Calculated properties

pristine (001) facet of m-HfO2, Al atom (in C4H10Al; bonded to 2 C, and to 2 O of the surface) of reacted AlEt3 (split into C4H10Al (on Hf and O) and C2H5 (on Hf)), coverage 0.95 per nm²; PBEsol ΔSCF on r2SCAN+rVV10 geometries (remark: its lab check passed, but had no case like this; the surface is metastable, as it has a lower form; its calibration, in a metal, may not carry over; other products may be lower); Al 2p3/2 core-level binding energy (CLBE, from the surface's pre-adsorption vacuum level, aligned to one measured peak) 78.44 eV
TiN(111)/orthorhombic Hf0.5Zr0.5O2/TiN(111) stack, O atom (bonded to 2 Ti at 2.14 to 2.33 Å and 3 Zr at 2.22 to 2.37 Å; 2.4 Å from the defect's centre; 1.5 Å outside the electrode's outer plane that the polarization points towards) at a Ti vacancy (in the electrode's outer plane that the polarization points towards) in a stack; PBEsol ΔSCF on r2SCAN geometries (remark: atoms' shifts narrowly missed their lab check; one small model of the interface; atoms move off their sites; the stack's own moments are left out); O 1s chemical shift relative to the same atom in the absence of the defect -0.01 eV; O 1s core-level shift in the initial-state approximation, with respect to the same atom in the absence of the defect -0.08 eV; final-state component of the O 1s CLS vs. the same atom in the defect-free cell 0.07 eV
rutile stannic oxide, Au dopant on a Sn site, charge 0, spin 1/2, about C2h symmetry, nucleus: O with 2 Sn at 2.01 to 2.02 Å and 1 Au at 2.20 Å, 2.2 Å from the atom with the most spin, mean of 2 alike; r2SCAN on HSE06 geometries (remark: in a test radical the isotropic part was over 25% off the all-electron value); ¹⁷O isotropic hyperfine coupling constant -110 MHz; electron–nuclear dipolar coupling constant T for ¹⁷O (A∥ = A_iso + 2T) -34.3 MHz
diniobium nitride in P-31m, Zr dopant on a Nb site; r²SCAN; Zr Bader charge 1.41 e; local magnetic moment on Zr 0 μ_B; trace of the relaxation volume tensor 3.1 Å3; minimum Zr-N distance 2.21 Å
oxygen vacancy close to the interface between SiO2 and the polar faces of 4H-SiC (model 3), 0.8 Å into the amorphous SiO2 from interface 1, the Si face, (0001), of 4H-SiC against SiO2, at a site bonded to 2 Si; HSE (remark: one site in one model; one charge is only metastable; this method missed its lab check; includes rebonding); configuration-coordinate difference ΔQ between the +2 and 0 charge states 8.1 amu^½ Å
adsorbate-free wurtzite-structure ZnO(10-10), ordered monolayer of the carboxylic acid C3H6O2 (R-COOH → RCOO* + H*, R = ethyl, H* on a surface anion), 2.98 molecules per nm², 1 per cell; r2SCAN+rVV10 on rev-vdW-DF2 geometries (remark: this kind of calculation missed its lab check; such changes were mostly too negative); work function shift relative to the uncoated surface, from the vacuum potential step in the absence of band bending -1.10 eV
Ge-Ge + 2H complex at a regular bond near the GeO2/Ge(001) interface, 1.1 Å into the Ge from interface 1; HSE (remark: one site in one model; the passivant doesn't stay bonded at the defect; its depth differs with its charge; not checked against measurements); binding energy relative to 2 free H atoms (positive if bound), Fermi level at the VBM of Ge 4.43 eV
gaseous GeCpCl3, name: trichloro(cyclopentadienyl)germane; binary-encounter-Bethe (BEB) theory on Hartree-Fock orbitals with an ωB97M-V threshold (remark: this method missed its lab check); maximum total electron ionization cross section σ_max 21.9 Å²
low-cristobalite SiO2(101) (single-silanol coverage: 4.9 nm⁻²), band of the rock of CH3 bonded to N (mixed with the antisymmetric deformation of CH3 bonded to N; the highest in wavenumber of 3 such; 3 modes per cell) at the reacting site after the step Mg-O-H* + Hf(NMe2)4 → Mg-O-Hf(NMe2)3* + HNMe2 (earlier: MgCp2 binds at O-H and loses Cp as CpH, then H2O replaces the grafted group's Cp with OH, releasing CpH), 1.6 nm² cell; rev-vdW-DF2 (remark: such values missed their lab check in r2SCAN+rVV10; the product may have lower forms); intensity-weighted mean harmonic frequency 1236 1/cm
1L-SiSe in the SnS-type phase, in a form with no polar shift, on its own relaxed lattice; r2SCAN+rVV10 (remark: not checked against measurements; the gap closes away from the polar form, so it's sensitive to the k-mesh; the gap closes, so it's sensitive to the k-mesh); total energy minus that of the polar form 269.16 meV per 4-atom cell
CH3OH adsorbed on Ru(10-15) precovered with 0.6 cymene per nm², 1.69 nm² cell, cymene: p-cymene; rev-vdW-DF2 (remark: the search may have missed a lower arrangement of the layer); q_Bader(ads) -0.02 e; ΔWF on adsorption -0.16 eV; maximum harmonic vibrational wavenumber of the adsorbate 3163 1/cm
hafnium in P63/mmc, migration of the Ni interstitial; r²SCAN (remark: not checked against measurements; a lower path may be missing); dissolution energy of Ni at the rate-limiting saddle point (reference: bulk nickel) 1.52 eV